Computed values

When Ba$_2$PbV$_6$O$_{18}$ (space group C222) is calculated with DFT-PBEsol, the VRH shear modulus G is 21.21 GPa, the Young's modulus E in the Hill approximation is 56.55 GPa, the highest Gamma-point phonon wavenumber of the calculated cell is 979.1 cm⁻¹, the Poisson's ratio (Hill) is 0.333, the aggregate compressional wave velocity V$_P$ is 4.409 km s⁻¹ and the polycrystalline transverse sound velocity is 2.205 km s⁻¹.

We ran PET-OMat-S (machine-learned potential) on Lu3FeSb (space group Pm-3m) and found that its lowest ω$_{opt}$(Γ) (< 0 if imaginary) is 46.52 cm⁻¹.

We ran HSE06+D3(BJ) on ordered W$_{0.5}$Mo$_{0.5}$S$_{0.5}$Se$_{1.5}$ (space group P3m1) and found that its calculated minimum direct energy gap is 1.526 eV.

We ran PET-OMat-S+D3(BJ) (machine-learned potential) on SnGeO4 (space group Cmmm) (+3% biaxial strain in the (001) plane) and found that its volume is 11.4 A^3/atom.

When ordered Mg$_{0.2}$Cd$_{0.8}$S$_{0.2}$Se$_{0.8}$ (space group Imm2) is calculated with r2SCAN+D4, the electron band mass is 0.13 m₀.

When Li$_2$YBiTe$_4$ (space group P2/m) is calculated with DFT-r2SCAN, the lowest ω$_{opt}$(Γ) (< 0 if imaginary) is 34.24 cm⁻¹, the average electronic part of the relative permittivity is 10.05 and the direction-averaged n(0) is 3.170.

We ran DFT-HSE06 on ordered Hg$_{0.25}$Mg$_{0.75}$Se$_{0.75}$Te$_{0.25}$ (space group P3m1) (+2.4% biaxial (11$\bar{2}$0) strain at constant perpendicular cell length) and found that its calculated bandgap is 1.10 eV.

We ran PET-OMat-S (machine-learned potential) on PdCuZnAl (space group F$\bar{4}$3m) and found that its ΔH$_f$ is -0.44 eV per atom.

We ran DFT-PBEsol on ordered PbSnSe$_{0.5}$Te$_{1.5}$ (space group R3m) ((0001) plane strained biaxially by -1%) (remark: without LO-TO splitting) and found that its highest optical phonon frequency at Γ is 141 cm⁻¹.

When Nb$_2$P$_3$ (space group P$\bar{6}$m2) is calculated with MACE-MPA-0 (machine-learned potential), the ΔH$_f$ is -0.77 eV per atom.

When ordered LiIn$_{0.5}$Al$_{0.5}$Se$_{0.5}$S$_{1.5}$ (space group P1) ((001) plane strained biaxially by +0.8%) is calculated with M08-HX, the calculated minimum direct energy gap is 5.942 eV.

We ran DFT-r2SCAN on CsZn4P2As (space group #123) (on the lattice of CsCd4P2As) and found that its near-Fermi-level density of states (DOS, window half-width ≈ 0.2 eV) is 0.147 states/eV per atom.